First-principles data

crystal  space group  system  theory  result  measured
1T-HfSe2  P-3m1, no. 164  2D slab, 3L  PBE+D3(BJ)  cleavage energy Ecl 0.5 J m⁻²  -
Ca1 O1  -  -  PBE  lattice parameter a 4.839 Å; density ρ 3.287 g/cm³; average nearest-neighbor distance 2.420 Å; shortest interatomic distance 2.420 Å  a = 4.8 Å (sodium chloride structure, 298 K), density = 3.32 g/cm³ (theoretical density)